1. reaction SiClI2* → SiClI* + I* on Si-terminated ZrSi2(021) (axes c < a < b): RPBE//rev-vdW-DF2 Ea from the adsorbed reactant 0.25 eV
2. the reaction Ni(tmeda)* → Ni(CH3N(CH3)CH2CHN(CH3)CH3)* + H* on Al/Ni-terminated NiAl(110), tmeda: tetramethylethylenediamine: RPBE//rev-vdW-DF2 (remark: the barrier may be too low, as DFT didn't follow the whole path) Ea from the adsorbed reactant 1.05 eV